Simulation summary

gallium chromium titanium oxide (GaCrTiO₆) [P4₂nm]
functional: r2SCAN+U shifted to the HSE06 gap
ordinary refractive index at 589 nm: 3.49
real part of the refractive index for E ∥ c at 589 nm: 2.96

Nb-Be compound Nb₂Be₁₇ [R3̄m]
functional: DFT-r2SCAN
shear modulus: 161 GPa
tensile modulus: 352 GPa
Poisson ratio (ν): 0.09
mass density: 3.35 g/cm3
K: 144 GPa
A^U: 0.04
experiment: shear modulus 143 GPa (hR19), Young's modulus 320 GPa (hR19), Poisson's ratio 0.121 (hR19), density 3.28 g/cm³ (powder, pycnometry), bulk modulus 141 GPa (hR19)